Calculated properties

tetragonal Ag3 Al4 La2 Zn1 (No. 115) / DFT (r2SCAN) / formation energy: -0.40 eV/atom
Lu2Rh2O7 pyrochlore / DFT (r2SCAN) / formation energy: -2.29 eV/atom
monoclinic O6 Rb3 Rh1 Sr2 (No. 12) / DFT (r2SCAN) / formation energy: -1.78 eV/atom
orthorhombic F6 Pu1 Rb1 Zn1 (No. 74) / r²SCAN+U / formation energy: -3.37 eV/atom